Calculated properties

According to VASP (PBE, half hole), the H2N–Si(NH)–O–Si–H surface dimer under +1.5% strain has a N 1s chemical shift of 0.41 eV, a 2p core-level shift (CLS) of the left silicon atom of 1.62 eV and a right-atom Si 2p core level shift of 1.22 eV.